First-principles data

Lu2CaO4 [Cmcm], absolute temperature 600 K by r2SCAN meta-GGA → lattice thermal conductivity 3.4 W/(m K), isotopically pure lattice thermal conductivity 3.4 W/(m K), lattice thermal conductivity in 100 nm grains 2.9 W/(m K), lattice thermal diffusivity 1.1 mm²/s, isochoric heat capacity 2.95 MJ/(m³ K), heat capacity weighted anharmonic linewidth percent of frequency 5.0
half-Heusler BiRhZr, absolute temperature 300 K by r2SCAN meta-GGA → lattice thermal conductivity 13 W/(m K), isotopically pure lattice thermal conductivity 13 W/(m K), lattice thermal conductivity in 100 nm grains 6.5 W/(m K), lattice thermal diffusivity 7.1 mm²/s, isochoric heat capacity 1.81 MJ/(m³ K), heat capacity weighted anharmonic linewidth percent of frequency 0.54
AlMoO9P2 [P4/ncc] by r2SCAN+U and HSE06 → electronic permittivity 2.81, ionic permittivity 2.87, refractive index 1.68, birefringence 0.055, reflectance below the gap 0.064, electronic polarisability 15.2 Å³ per formula unit
SrMg2O3 [Immm] by r2SCAN meta-GGA → strongest Raman line 485 cm-1, strongest Raman line percent of area 46, strongest Raman line efficiency 13 ×10⁻⁹ per cm per sr, total Raman efficiency 28 ×10⁻⁹ per cm per sr, mean electronic permittivity 3.27
Li8SiO6 [P63cm] by r2SCAN meta-GGA → largest longitudinal e 0.13 C/m², largest longitudinal d 0.6 pC/N, largest shear d 0.8 pC/N, size of hydrostatic d 1.3 pC/N, largest longitudinal g 10.1 mV m/N, largest thickness coupling k2 0.2 %
(H3O)Cl·2H2O [Cc] by r2SCAN+rVV10 → nearest neighbours (O–H) 0.98 Å, nearest neighbours (H–Cl) 2.00 Å
MoYO3 [Pnma] by r2SCAN+U → highest mode slope 3.9 cm-1/GPa, highest mode Gruneisen parameter 1.05, least Gruneisen parameter of modes from 50 cm-1 -0.1, bulk modulus 181 GPa
strontium titanium oxide (SrTiO3) [P21/m] by r2SCAN meta-GGA → mean on site force constant (Sr) 123 N/m, mean on site force constant (Ti) 505 N/m, mean on site force constant (O) 207 N/m
ZnS [P3m1] by r2SCAN meta-GGA → highest phonon frequency 343 cm-1, highest longitudinal phonon frequency at gamma 343 cm-1, mean phonon frequency 213 cm-1, Debye temperature of the mean phonon frequency 409 K, widest phonon gap 64 cm-1, zero point energy 39.7 meV/atom; vs experimental value: ZnS (phase not stated): zone-centre LO phonon 43.6 meV, or 352 cm⁻¹, Debye temperature 339 K
ScCl3 [R-3] by r2SCAN+rVV10 → rms displacement along one axis at 298 K (Sc) 0.142 Å, rms displacement along one axis at 298 K (Cl) 0.158 Å
PdSr2H4 [Pnma] by r2SCAN meta-GGA → electronic permittivity 5.87, ionic permittivity 8.18, refractive index 2.42, birefringence 0.055, reflectance below the gap 0.173, electronic polarisability 15.0 Å³ per formula unit
BaZnBO3F [P-6] by r2SCAN meta-GGA → refractive indices for light polarised (across c) 1.718, refractive indices for light polarised (along c) 1.673
Sb2TeSe2 [R3m] by r2SCAN+rVV10 and r2SCAN → electron Frohlich coupling 0.601, electron polaron binding 11 meV, electron polaron mass 0.55 m_e, hole Frohlich coupling 0.566, hole polaron binding 10 meV, hole polaron mass 0.49 m_e
In2GeSe4 [C2/m] by r2SCAN+SOC (remark: The undoped crystal's own electrons and holes change the coefficient by 10 μV/K or more up to 10¹⁹ per cm³ at 600 K and up to 10²⁰ at 900 K, and the second set's often at heavier doping and lower temperature too. Those values, of which some even have their sign reversed, hang on the gap, and on giving electrons and holes the same relaxation time. r2SCAN usually makes a gap too narrow. HSE06 gives these bands a gap of 0.56 eV) → undoped Seebeck coefficient (300 K) -106 μV/K, undoped Seebeck coefficient (600 K) -48 μV/K, undoped Seebeck coefficient (900 K) -33 μV/K
K2P3 [Fmmm] by r2SCAN+rVV10 → rms displacement along one axis at 298 K (K) 0.151 Å, rms displacement along one axis at 298 K (P) 0.141 Å
Gd3NbO7 [P-1], at 300 K by r2SCAN meta-GGA → frequency below which heat is carried (50%) 48 cm-1, frequency below which heat is carried (90%) 244 cm-1
MnSnS4 [P2/m] by r2SCAN+rVV10 and HSE06 → highest polar longitudinal frequency 365 cm-1
CdMgSe2 [R3m], positive charge carriers (holes) by r2SCAN+SOC → Seebeck coefficient at 900 K (doping 1e+18 per cm³) 689 μV/K, Seebeck coefficient at 900 K (doping 1e+19 per cm³) 491 μV/K, Seebeck coefficient at 900 K (doping 1e+20 per cm³) 300 μV/K, Seebeck coefficient at 900 K (doping 1e+21 per cm³) 139 μV/K
La2NSeF [C2/m], holes by HSE06+SOC → Seebeck coefficient at 900 K (doping 1e+18 per cm³) 787 μV/K, Seebeck coefficient at 900 K (doping 1e+19 per cm³) 588 μV/K, Seebeck coefficient at 900 K (doping 1e+20 per cm³) 390 μV/K, Seebeck coefficient at 900 K (doping 1e+21 per cm³) 190 μV/K
diindium pentatelluride(I) by r2SCAN+rVV10 and r2SCAN → mean electronic permittivity 11.93
CaAsP [Pm] by r2SCAN meta-GGA → rms displacement at 298 K (P, a) 0.100 Å, rms displacement at 298 K (P, b) 0.086 Å, rms displacement at 298 K (P, c) 0.109 Å
Cr4MgSe8 [F-43m], absolute temperature 300 K by r2SCAN meta-GGA → median free path (heat carriers) 61 nm, median speed (heat carriers) 1.8 km/s, median lifetime (heat carriers) 27 ps
layered perovskite Ti2Ca3O7 by r2SCAN meta-GGA (remark: signs depend on the cell's orientation) → Pockels coefficient (r33) 33.9 pm/V, Pockels coefficient (r23) 17.4 pm/V, Pockels coefficient (r42) 17.1 pm/V, Pockels coefficient (r13) 9.49 pm/V, Pockels coefficient (r51) 1.66 pm/V
AlCuLa2S5 [Cmc21], electron carriers by HSE06+SOC → highest power factor over relaxation time (300 K) 4.1 ×10¹⁰ W/(m K² s), highest power factor over relaxation time (600 K) 11 ×10¹⁰ W/(m K² s), highest power factor over relaxation time (900 K) 18 ×10¹⁰ W/(m K² s)
strontium lanthanum gallate (SrLaGaO4) [I4mm] by r2SCAN meta-GGA → isochoric specific heat at 298 K 0.403 J/(g K)
HgMgS2 [R3m] by r2SCAN meta-GGA → static dielectric constant 11.8
BaSF6 [C2] by r2SCAN meta-GGA → electronic permittivity 2.43, refractive index 1.56, birefringence 0.112, reflectance below the gap 0.047, electronic polarisability 9.28 Å³ per formula unit, highest polar longitudinal frequency 804 cm-1
Cu2GeS3 [Imm2] by r2SCAN meta-GGA → mean phonon frequency (Cu) 120 cm-1, mean phonon frequency (Ge) 188 cm-1, mean phonon frequency (S) 269 cm-1
HgRb2F4 [I4/mmm] by r2SCAN meta-GGA → formation energy -2.38 eV/atom
SrTaF7 [P21/m] by r2SCAN meta-GGA → hole Frohlich coupling 12.0, mean longitudinal polar phonon 43 meV
BaNbP2O8 [C2/m] by r2SCAN meta-GGA (remark: without LO-TO splitting) → highest zone-center phonon frequency 1180 cm-1
Be2CdSe3 [Fdd2], absolute temperature 600 K by r2SCAN meta-GGA → cubic forces at classical thermal displacements percent of harmonic 25, four phonon percent of heat carrying phonons scattering 15, tunnelling percent of conductivity 10